DFT results

r²SCAN+rVV10 gives C₂₂H₁₈N₄O₄ in P-1 an electron mass (at 16° from a) of 1.8 m_e, an electron mass (at 18° from b) of 2.9 m_e and an electron mass (at 2° from the normal to the ab plane) of 10 m_e.
r²SCAN+rVV10 predicts that KBiPdCl6 in P312 has an electron mass (in the ab plane) of 11 m_e and an electron mass (along c) of 7.9 m_e.
r²SCAN+rVV10 predicts that Cs₆H₄S in Cmcm has an electron mass (along c) of 0.78 m_e, an electron mass (along a) of 0.82 m_e and an electron mass (along b) of 2.6 m_e.
r²SCAN+U+rVV10 gives TlMnCrCl₆ in P312 an electron mass (in the ab plane) of 2.9 m_e and an electron mass (along c) of 2.0 m_e.
r²SCAN+rVV10 predicts that ScTaS4 in P2/m has an electron mass (along b) of 0.15 m_e, an electron mass (at 11° from [10−1]) of 1.4 m_e and an electron mass (at 7° from [101]) of 5.9 m_e.
r²SCAN+U predicts that V2O3F in C2 has an electron mass (at 11° from [10−1]) of 2.8 m_e, an electron mass (along b) of 4.5 m_e and an electron mass (at 3° from [101]) of 8.7 m_e.
r2SCAN gives Ba₅Zr₂N₆ in P-1 an electron mass (at 21° from [1−10]) of 0.52 m_e, an electron mass (at 17° from the normal to the bc plane) of 0.66 m_e and an electron mass (at 13° from c) of 0.70 m_e.
r2SCAN gives PTO in Imma an electron mass (along a) of 0.73 m_e, an electron mass (along c) of 0.74 m_e and an electron mass (along b) of 0.85 m_e.
r²SCAN+rVV10 gives K₃LiPu₂Se₆ in C2/m an electron mass (along a) of 4.4 m_e and an electron mass (along b) of 4.9 m_e.
r²SCAN+rVV10 gives RbNdSiSe4 in P21/m an electron mass (along b) of 0.53 m_e, an electron mass (at 3° from a) of 0.80 m_e and an electron mass (at 3° from the normal to the ab plane) of 9.6 m_e.
r²SCAN+U+rVV10 predicts that MnSnVCl₆ in P-31c has an electron mass (in the ab plane) of 1.3 m_e and an electron mass (along c) of 0.88 m_e.
r2SCAN gives copper iron sulfide in I-42d an electron mass (in the ab plane) of 1.8 m_e and an electron mass (along c) of 1.4 m_e.
r2SCAN gives xenotime-type scandium phosphate an electron mass (in the ab plane) of 3.0 m_e and an electron mass (along c) of 22 m_e.
r2SCAN predicts that CmPN₂ in C2/c has an electron mass (at 10° from c) of 0.60 m_e, an electron mass (along b) of 0.68 m_e and an electron mass (at 10° from the normal to the bc plane) of 1.0 m_e.
r²SCAN+rVV10 gives C4H20B20Te4 in P-1 an electron mass (at 11° from [110]) of 1.2 m_e, an electron mass (at 20° from [1−1−1]) of 1.8 m_e and an electron mass (at 21° from [1−11]) of 3.3 m_e.
r2SCAN predicts that Fr₃(B₁₂H₁₂)At in R-3m has an electron mass (in the ab plane) of 0.35 m_e and an electron mass (along c) of 0.42 m_e.
r²SCAN+rVV10 predicts that Pb4GeTeS4 in R3m has an electron mass (in the ab plane) of 0.22 m_e and an electron mass (along c) of 0.19 m_e.
r2SCAN gives Hf3Ni4Bi4 in I-42m an electron mass (in the ab plane) of 0.30 m_e and an electron mass (along c) of 0.86 m_e.
r²SCAN+rVV10 gives C10H9N3O2S2 in P-1 an electron mass (at 10° from a) of 1.7 m_e and an electron mass (at 16° from the normal to the ab plane) of 7.9 m_e.
r2SCAN gives Sm3Re2O9 in P-1 an electron mass (at 4° from a) of 1.0 m_e and an electron mass (at 10° from the normal to the ac plane) of 4.0 m_e.
r2SCAN gives Gd₆WO₁₂ in R-3 an electron mass (in the ab plane) of 13 m_e and an electron mass (along c) of 6.5 m_e.
r²SCAN+rVV10 predicts that BiSiTe₃ in R-3 has an electron mass (in the ab plane) of 0.13 m_e and an electron mass (along c) of 0.50 m_e.
r2SCAN predicts that KZn₂(BO₃)Cl₂ in R32 has an electron mass (in the ab plane) of 0.51 m_e and an electron mass (along c) of 0.53 m_e.
r²SCAN+rVV10 predicts that silver tetrafluoroaurate in Immm has an electron mass (along b) of 1.6 m_e, an electron mass (along a) of 7.0 m_e and an electron mass (along c) of 43 m_e.
r²SCAN+rVV10 gives Au3(AsF6)2F6 in P21/c an electron mass (along c) of 11 m_e and an electron mass (along b) of 17 m_e.
r²SCAN+rVV10 gives Ag₃AlSe₃ in P2₁/c an electron mass (at 2° from c) of 0.26 m_e, an electron mass (at 2° from the normal to the bc plane) of 0.32 m_e and an electron mass (along b) of 0.33 m_e.
r²SCAN+rVV10 predicts that Gd₂GeCl₂ in P-3m1 has an electron mass (in the ab plane) of 0.29 m_e and an electron mass (along c) of 1.0 m_e.
r2SCAN predicts that AgAsS₂ in P2₁ has an electron mass (at 3° from a) of 0.19 m_e, an electron mass (along b) of 0.85 m_e and an electron mass (at 3° from the normal to the ab plane) of 1.2 m_e.
r2SCAN predicts that Eu2ZnO2BrCl in I4mm has an electron mass (in the ab plane) of 0.37 m_e and an electron mass (along c) of 0.62 m_e.
r²SCAN+rVV10 gives C₅H₁₃NO in P2₁/c an electron mass (at 5° from c) of 1.6 m_e, an electron mass (along b) of 2.3 m_e and an electron mass (at 5° from the normal to the bc plane) of 24 m_e.
r²SCAN+rVV10 predicts that LaCuPBr in R-3m has an electron mass (in the ab plane) of 0.75 m_e and an electron mass (along c) of 1.1 m_e.
r²SCAN+U gives Gd₃MoO₇ in P2₁2₁2₁ an electron mass (along b) of 2.8 m_e, an electron mass (along c) of 23 m_e and an electron mass (along a) of 50 m_e.